According to revPBE+D3(BJ), GeSiO4 in P21/c has a computed smallest direct gap of 3.016 eV.

At the SevenNet-0+D3(BJ) (machine-learned potential) level, a two-dimensional structure of Cd2PCl in P3m1 (2 ML) shows a cleavage energy of 0.25 J/m².

According to GGA-PBEsol, the point defect In_Si (next to 8 Mo and 2 Si) in tetragonal Mo5Si3 (In doping level: 8.33%) has a lattice constant a of 9.675 Å, a lattice constant c of 4.908 Å, a mean distance from the doped site to its 10 nearest neighbours of 2.668 Å and a change in volume per atom of 2.105 %.

According to HSE06@PBE, a two-dimensional structure of BaSnF4 in P4/nmm (2 ML) has a computed band gap of 4.39 eV.

At the GGA-PBEsol level, a (100)-oriented Cu6Zn surface in C2/m (10.3 Å thin film) shows a work function of 4.56 eV.

According to GGA-PBE, the (11-20) surface of KScO2 in R-3m (9.6 Å film) (remark: doubtful: it includes the strain energy of another functional's geometry) has a surface energy of 0.87 J/m².

According to RPBE, In2Ga4PSbAs4 in Pm has a computed band gap of 0.00 eV.

According to SevenNet-l3i5 (machine-learned potential), the point defect In_Ga in a sheet of GaS (1-in-18 replacement) has a substitution energy of 0.29 eV.

According to GGA-PBE, cubic BN has a computed widest gap near the Fermi level of 4.565 eV and a computed gap between filled and empty levels of 4.565 eV. Experimentally, it has a band gap of 6.4 eV (zincblende, 300 K, indirect).

At the GGA-PBE level, Cd2SiGeAs4 in I-4 shows a bulk modulus of 55 GPa.

According to r²SCAN, the (110) surface of Rb2SiF6 in Fm-3m (9.2 Å film) (remark: doubtful) has a distance between the film's outermost nuclei of 8.208 Å.

According to DFT-LDA, a two-dimensional structure of 3R-WS2 in R3m (2 ML) (remark: doubtful) has an electron affinity of 4.08 eV.